Calculated properties

r2SCAN meta-GGA predicts that CoIn2Mg6 in P-62m, No. 189 has a plasma frequency of 3.93 eV, a rms Fermi velocity of 5.86 ×10⁵ m/s, a resistivity times mean free path of 20.3 ×10⁻¹⁶ Ω m², a lowest plasma frequency of 3.79 eV, a highest plasma frequency of 4.18 eV and a resistivity times mean free path along best axis of 18.7 ×10⁻¹⁶ Ω m².